{"compound": "R-diniobium pentoxide", "space_group": "C2/m, No. 12", "method": "rVV10", "mean radius of the first coordination shell around the niobium site [angstrom]": 1.964}